{"compound": "ordered InP0.5As0.5", "space_group": "Cm", "method": "HSE06", "calculated energy gap [eV]": 0.8}